Calculated properties

2H-MoSe2, Sr at the Mo position
functional: r²SCAN+rVV10
remark: this charge state isn't settled
QTAIM charge of the Sr atom with the defect in the -1 charge state: 1.27 e
QTAIM charge of the Sr atom with the defect in the -3 charge state: 1.24 e

SnZn2O4 (No. 91), Sr at the Zn position, Wyckoff position 4c, coordinated by 4 O at an average distance of 1.99 Å
functional: DFT (r2SCAN)
QTAIM charge of the Sr atom with the defect in the 0 charge state: 1.60 e

rhombohedral LaAlO3 (R-3c), Sr on La's site
functional: DFT (r2SCAN)
QTAIM charge of the Sr atom with the defect in the -1 charge state: 1.60 e